Simulation summary

According to DFT (PBEsol), Sb4SiSe4S4 (Imm2) (remark: doubtful) has a mean electron effective mass of 0.25 m_e.

According to SCAN+rVV10, K3H2F (Immm) has a mean electron effective mass of 0.68 m_e.

At the rev-vdW-DF2 level, a 2D form of ordered GeS0.5Se0.5 (Pmc21) (3 monolayers) (remark: doubtful) shows a mean electron effective mass of 1.76 m_e.

According to DFT-LDA, AlGe2Sb (I-42d) has a mean electron effective mass of 0.13 m_e.

At the r2SCAN meta-GGA level, KZrSe2F (P21/m) (remark: doubtful) shows a mean electron effective mass of 0.78 m_e.

At the DFT-LDA level, barium bismuth sulfide (Ba4Bi2S) (I4/mmm) shows a mean electron effective mass of 0.34 m_e.

At the SG4 level, B5P2AsSb2 (C2) (remark: doubtful) shows a mean electron effective mass of 0.29 m_e.

At the r2SCAN meta-GGA level, potassium yttrium chloride (K3YCl6) (R-3) (remark: doubtful) shows a mean electron effective mass of 1.96 m_e.